First-principles data

At the DFT (LDA) level, Rb2IrO2F4 [C2/m] (remark: doubtful: it includes the strain energy of another functional's geometry) shows an energy of formation of -2.14 eV/atom.
According to DFT-HSE06, In2AlGaS4 [C2] has an energy of formation of -0.75 eV/atom.
According to DFT-PBEsol, Mg2Cd2HgSeTe4 [C2] has an energy of formation of -0.56 eV/atom.
At the SCAN level, Pt2Cu3 [P4/mmm] (remark: doubtful: it includes the strain energy of another functional's geometry) shows an energy of formation of -0.15 eV/atom.